Calculated properties

tetragonal Sc$_{3}$Pd$_{2}$Ga (P4/mmm)
functional: GGA-PBEsol
phonon-limited resistivity at 300 K: 23.8 μΩ cm

Cu2Sb-type MnAlGe, (110) in-plane biaxial strain of +2%, no out-of-plane cell relaxation
functional: GGA-PBEsol
remark: without LO-TO splitting
top optical phonon: 310 cm-1

LaCuAlSi2 (I-4m2)
functional: HSE
remark: doubtful: it includes the strain energy of another functional's geometry
energy of formation: -0.53 eV/atom

tetragonal ScTi$_{2}$Si$_{2}$ (P4/mbm)
functional: GGA-PBEsol
lowest optical phonon at the zone centre (negative if imaginary): 163.3 cm⁻¹
resistivity from phonons at 300 K (in the basal plane): 73.66 μΩ cm
resistivity from phonons at 300 K (along c): 34.77 μΩ cm
electron-phonon coupling constant λ: 0.455
electrons' mean free path at 300 K: 2.457 nm